r2SCAN+rVV10 run on a free-standing (101) film of 12 cation layers cut from polar orthorhombic (Pca21) Hf0.5Zr0.5O2, polar axis c, Hf and Zr in alternate planes, with 1 × (F⁻ added on the positive face and O replaced by F on the negative face) per 37 Å² cell (remark: not checked against measurements) finished: ⟨M–F⟩ bond length of 2-coordinated F at the positive polar (P⁺) termination = 2.25 Å, average net atomic charge (Bader) of fluorine with 2 cation neighbors at the polarization's positive face = -0.77 e, ⟨M–O⟩ bond length of 2-coordinated O at the positive polar (P⁺) termination = 2.02 Å, average net atomic charge (Bader) of oxygen with 2 cation neighbors at the polarization's positive face = -1.26 e, ⟨M–O⟩ bond length of 3-coordinated O at the positive polar (P⁺) termination = 2.16 Å, average net atomic charge (Bader) of oxygen with 3 cation neighbors at the polarization's positive face = -1.32 e
r2SCAN+rVV10 run on Pca2_1 ZrO2 (010) slab in vacuum (8 cation layers), polar c axis, 2 O replaced with F (2 F per O) on each face of a 27 Å² surface cell (remark: not checked against measurements) finished: avg. bond length of surface F (CN = 2) = 2.14 Å, average q_Bader of surface F bound to 2 cations = -0.75 e
r2SCAN+rVV10 run on t-HfO2 (001) slab in vacuum (P42/nmc, 2 cation layers), indexed with a = 3.6 Å, b = 3.6 Å, c = 5.2 Å, 2 × (O → 2 F) per 25 Å² surface cell on each side (remark: not checked against measurements; the film left that phase as it relaxed, and what it became depends on the search) finished: avg. bond length of surface F (CN = 2) = 2.09 Å, average q_Bader of surface F bound to 2 cations = -0.73 e, avg. bond length of surface O (CN = 3) = 2.08 Å, average q_Bader of surface O bound to 3 cations = -1.31 e